Simulation summary

GaMnF5 (space group No. 71)
functional: r2SCAN+U
DOS effective mass m_d* of the conduction band: 0.51 mₑ
N_C (300 K): 9.1e+18 cm^-3
energy separation to the next conduction band of the same spin: 1.64 eV
effective mass of a hole (m*_h): 5.2 mₑ
hole density-of-states effective mass: 6.5 mₑ
VB effective density of states at 300 K: 4.2e+20 cm^-3

Be2KRb3F8 (space group No. 164)
functional: r2SCAN meta-GGA
DOS effective mass m_d* of the conduction band: 0.53 mₑ
N_C (300 K): 9.8e+18 cm^-3
energy separation between the two lowest conduction bands: 2.23 eV
effective mass of a hole (m*_h): 39 mₑ
hole density-of-states effective mass: 25 mₑ
VB effective density of states at 300 K: 3.1e+21 cm^-3

Mo2BaRb2O8 (space group No. 166)
functional: r2SCAN meta-GGA
DOS effective mass m_d* of the conduction band: 6.2 mₑ
N_C (300 K): 3.9e+20 cm^-3
energy separation between the two lowest conduction bands: 0.11 eV
effective mass of a hole (m*_h): 7.0 mₑ
hole density-of-states effective mass: 7.6 mₑ
VB effective density of states at 300 K: 5.3e+20 cm^-3

C16H28N2O5S (space group No. 1)
functional: r2SCAN+rVV10
DOS effective mass m_d* of the conduction band: 6.1 mₑ
N_C (300 K): 3.8e+20 cm^-3
energy separation between the two lowest conduction bands: 0.12 eV
hole density-of-states effective mass: 23 mₑ
VB effective density of states at 300 K: 2.7e+21 cm^-3
valence-band separation E_v1 − E_v2: 0.44 eV

Cs2KCmCl6 (space group No. 225)
functional: r2SCAN+rVV10
DOS effective mass m_d* of the conduction band: 19 mₑ
N_C (300 K): 2.1e+21 cm^-3
energy separation to the next conduction band of the same spin: 0.15 eV
spin splitting between the conduction band edges: 0.93 eV
effective mass of a hole (m*_h): 5.3 mₑ
hole density-of-states effective mass: 5.4 mₑ

PbN2S2 (space group P212121)
functional: r2SCAN+rVV10
DOS effective mass m_d* of the conduction band: 1.7 mₑ
N_C (300 K): 5.5e+19 cm^-3
energy separation between the two lowest conduction bands: 0.20 eV
effective mass of a hole (m*_h): 2.1 mₑ
hole density-of-states effective mass: 4.3 mₑ
VB effective density of states at 300 K: 2.3e+20 cm^-3

theophrastite (NiO2H2)
functional: r2SCAN+U+rVV10
DOS effective mass m_d* of the conduction band: 0.41 mₑ
N_C (300 K): 6.6e+18 cm^-3
energy separation to the next conduction band of the same spin: 0.82 eV
effective mass of a hole (m*_h): 2.8 mₑ
hole density-of-states effective mass: 6.5 mₑ
VB effective density of states at 300 K: 4.1e+20 cm^-3

CrAl2O5 (space group No. 15)
functional: r2SCAN+U
DOS effective mass m_d* of the conduction band: 4.5 mₑ
N_C (300 K): 2.4e+20 cm^-3
energy separation to the next conduction band of the same spin: 0.00 eV
spin splitting between the conduction band edges: 1.79 eV
effective mass of a hole (m*_h): 3.5 mₑ
hole density-of-states effective mass: 5.4 mₑ

PuScF6 (space group No. 225)
functional: r2SCAN meta-GGA
DOS effective mass m_d* of the conduction band: 21 mₑ
N_C (300 K): 2.4e+21 cm^-3
energy separation to the next conduction band of the same spin: 0.00 eV
spin splitting between the conduction band edges: 1.53 eV
hole density-of-states effective mass: 36 mₑ
VB effective density of states at 300 K: 5.4e+21 cm^-3

Sn2SrTe3 (space group No. 71)
functional: r2SCAN+rVV10
DOS effective mass m_d* of the conduction band: 0.73 mₑ
N_C (300 K): 1.6e+19 cm^-3
energy separation between the two lowest conduction bands: 0.14 eV
effective mass of a hole (m*_h): 0.16 mₑ
hole density-of-states effective mass: 0.29 mₑ
VB effective density of states at 300 K: 3.9e+18 cm^-3

BeO (space group No. 176)
functional: r2SCAN meta-GGA
DOS effective mass m_d* of the conduction band: 0.65 mₑ
N_C (300 K): 1.3e+19 cm^-3
energy separation between the two lowest conduction bands: 2.78 eV
effective mass of a hole (m*_h): 4.4 mₑ
hole density-of-states effective mass: 14 mₑ
VB effective density of states at 300 K: 1.3e+21 cm^-3

Li4ScCrO6 (space group C2)
functional: r2SCAN+U
DOS effective mass m_d* of the conduction band: 6.3 mₑ
N_C (300 K): 4e+20 cm^-3
energy separation to the next conduction band of the same spin: 0.08 eV
spin splitting between the conduction band edges: 0.98 eV
effective mass of a hole (m*_h): 6.8 mₑ
hole density-of-states effective mass: 10 mₑ

gaspéite (NiCO3)
functional: r2SCAN+U
DOS effective mass m_d* of the conduction band: 16 mₑ
N_C (300 K): 1.5e+21 cm^-3
energy separation to the next conduction band of the same spin: 0.12 eV
effective mass of a hole (m*_h): 3.8 mₑ
hole density-of-states effective mass: 9.8 mₑ
VB effective density of states at 300 K: 7.7e+20 cm^-3

WMnBaO6 (space group No. 149)
functional: r2SCAN+U
DOS effective mass m_d* of the conduction band: 3.6 mₑ
N_C (300 K): 1.7e+20 cm^-3
energy separation to the next conduction band of the same spin: 0.35 eV
spin splitting between the conduction band edges: 0.84 eV
effective mass of a hole (m*_h): 3.0 mₑ
hole density-of-states effective mass: 2.8 mₑ

GaBa2GeP (space group No. 11)
functional: r2SCAN+rVV10
DOS effective mass m_d* of the conduction band: 1.7 mₑ
N_C (300 K): 5.4e+19 cm^-3
energy separation between the two lowest conduction bands: 0.00 eV
effective mass of a hole (m*_h): 0.23 mₑ
hole density-of-states effective mass: 0.54 mₑ
VB effective density of states at 300 K: 9.9e+18 cm^-3

KB3H8 (space group No. 11)
functional: r2SCAN meta-GGA
DOS effective mass m_d* of the conduction band: 4.1 mₑ
N_C (300 K): 2.1e+20 cm^-3
energy separation between the two lowest conduction bands: 0.00 eV
effective mass of a hole (m*_h): 2.2 mₑ
hole density-of-states effective mass: 2.7 mₑ
VB effective density of states at 300 K: 1.1e+20 cm^-3